KCd4Sb3 (P4/mmm) was studied in MACE-MPA-0 (machine-learned potential), where its formation energy equals -0.17 eV per atom.